| Compound | Symmetry | Case | Theory | Result |
|---|---|---|---|---|
| monoclinic Pt$_{4}$La$_{3}$Si$_{2}$ | No. 12 | - | DFT-r2SCAN | L* 74; redness (a*) 6; CIELAB b* (+ yellow, − blue) 10; colour coordinate C* (CIELAB) 12 |
| Ca$_{2}$CoCuN | P4/mmm, no. 123 | - | DFT-r2SCAN | dip position in the reflection spectrum 530 nm; reflectivity at the dip wavelength 43 % |
| rhombohedral U$_{3}$RaK$_{4}$O$_{12}$ | No. 166 | - | r2SCAN shifted to the HSE06 gap+SOC | energy at which direct absorption first reaches 1 per micrometre 3.71 eV; calculated absorption edge offset above E$_{g}$ 0.27 eV; energy at which direct absorption first reaches 10 per micrometre 4.46 eV; α at 589 nm (direct transitions only) 0.00 per μm; photovoltaic efficiency limit of a 0.5 μm film from direct optical transitions 0.6 % |
| green phase BaSm$_{2}$CuO$_{5}$ | - | - | r2SCAN+U | number of electrons in occupied 2p states per O atom 5.0; VBM-referenced center of mass of the occupied O 2p partial DOS -1.81 eV |
| trigonal Ni$_{2}$BiTe$_{3}$ | No. 164 | - | r2SCAN+rVV10 | average Bader volume of Bi 26.8 Å^3; average Bader volume of Ni 13.1 Å^3; average Bader volume of Te 28.5 Å^3 |
| orthorhombic Sn$_{2}$Zn$_{3}$La$_{3}$ | No. 63 | - | DFT-r2SCAN | average imaginary part of the interband relative permittivity (800–2500 nm) 25 |
| monoclinic PdSiTe$_{3}$ | No. 12 | - | r2SCAN+rVV10 | DOS effective mass m$_{d}$* of the conduction band 0.65 mₑ; N$_{c}$ at room temperature 1.3e+19 cm⁻³; energy offset of the second conduction band from the first 0.14 eV; hole effective mass 0.95 mₑ; m$_{h}$* (DOS) 1.4 mₑ; valence band effective density of states N$_{v}$ at room temperature 4.2e+19 cm⁻³ |
| monoclinic K$_{2}$B$_{2}$S$_{7}$ | No. 15 | - | DFT-r2SCAN | elastic modulus c$_{11}$ 40.0 GPa; elastic modulus c$_{12}$ 12.6 GPa; elastic modulus c$_{13}$ 19.0 GPa; elastic modulus c$_{22}$ 26.8 GPa; elastic modulus c$_{23}$ 13.3 GPa; elastic modulus c$_{33}$ 50.8 GPa |
| rhombohedral Pt$_{9}$Sc$_{2}$Sr | No. 166 | - | DFT-r2SCAN | minimum Pt–Pt interatomic distance 2.60 Å; minimum scandium–platinum bond distance d$_{min}$ 3.04 Å; minimum strontium–platinum bond distance d$_{min}$ 3.09 Å |
| tetragonal Sn$_{4}$GeS$_{5}$ | No. 79 | - | DFT-r2SCAN | calculated E$_{g}$ (direct) 0.62 eV; calculated SOC-corrected band gap 0.50 eV |
| tetragonal NiTi$_{2}$Hf | No. 123 | - | DFT-r2SCAN | magnitude of the Ti quadrupole coupling constant 9.72 MHz; Ti NQR frequency ν$_{NQR}$ (highest line) 2.08 MHz; nickel electric field gradient (V$_{zz}$) -1.05 ×10²¹ V/m²; (V$_{xx}$ − V$_{yy}$)/V$_{zz}$ at the Ni site 0.00; magnitude of the Ni quadrupole coupling constant 4.13 MHz; Ni NQR frequency ν$_{NQR}$ (highest line) 2.06 MHz |
| Na3NpO4(O2) | P21/c | 237Np Mössbauer spectrum | DFT-r2SCAN | δ$_{IS}$ (Np, rel. to NpAl$_{2}$) -78 mm/s; Mössbauer quadrupole coupling of neptunium 129.37 mm/s; neptunium electric field gradient (V$_{zz}$) 66.1 ×10²¹ V/m²; (V$_{xx}$ − V$_{yy}$)/V$_{zz}$ at the Np site 0.98 |